DFT results

- monoclinic BaSe3Te [No. 14]: r2SCAN+rVV10 avg. Bader vol. (Ba) 26.9 Å3, avg. Bader vol. (Te) 27.4 Å3, avg. Bader vol. (Se) 32.1 Å3
- tetragonal CrCu2Te4 [No. 121]: r2SCAN+rVV10 avg. Bader vol. (Cu) 15.3 Å3, avg. Bader vol. (Cr) 12.6 Å3, avg. Bader vol. (Te) 35.3 Å3